DFT results

## CsZn4B3O9 (P2/c, No. 13)
DFT (r2SCAN) results
rms displacement along one axis at 0 K (Cs): 0.046 Å
rms displacement along one axis at 0 K (Zn): 0.044 Å
rms displacement along one axis at 0 K (B): 0.055 Å
rms displacement along one axis at 0 K (O): 0.062 Å

## Sc2GeTe4 (C2/m, No. 12), evaluated at temperature T = 300 K
r²SCAN+rVV10 results
frequency below which heat is carried (50%): 38 cm-1
frequency below which heat is carried (90%): 113 cm-1

## Sn2Zn2Ba (P4/nmm, No. 129)
DFT (r2SCAN) results
plasma energy: 4.7 eV
root mean square Fermi speed: 0.96 ×10⁶ m/s
coupling weighted logarithmic mean phonon energy: 8.6 meV
coupling weighted root mean square phonon energy: 12 meV
lambda times mean square phonon energy: 49 meV²
phonon energy below which half of lambda lies: 9.0 meV

## AsSe2 (C2)
r²SCAN+rVV10 and r²SCAN results
remark: signs depend on the cell's orientation
piezoelectric strain coefficient (d14): 15.4 pC/N
piezoelectric strain coefficient (d16): 15.4 pC/N
piezoelectric strain coefficient (d21): -12.2 pC/N
piezoelectric strain coefficient (d22): 65.5 pC/N
piezoelectric strain coefficient (d23): -1.0 pC/N
piezoelectric strain coefficient (d25): 24.5 pC/N

## SrCdB2O5 (C2/c)
DFT (r2SCAN) results
isochoric specific heat at 298 K: 0.489 J/(g K)

## Li5NCl2 (R-3m, No. 166), free holes
HSE06 + spin-orbit coupling results
highest power factor over relaxation time (300 K): 12 ×10¹⁰ W/(m K² s)
highest power factor over relaxation time (600 K): 23 ×10¹⁰ W/(m K² s)
highest power factor over relaxation time (900 K): 33 ×10¹⁰ W/(m K² s)

## Ga5Ca3 (Cmcm, No. 63)
DFT (r2SCAN) results
mean on site force constant (Ca): 65 N/m
mean on site force constant (Ga): 84 N/m

## Al2Sr2GeO7 (P2_1, No. 4)
DFT (r2SCAN) results
rms displacement at 298 K (Sr, a): 0.082 Å
rms displacement at 298 K (Sr, b): 0.088 Å
rms displacement at 298 K (Sr, c): 0.088 Å
rms displacement at 298 K (Al, a): 0.074 Å
rms displacement at 298 K (Al, b): 0.069 Å
rms displacement at 298 K (Al, c): 0.068 Å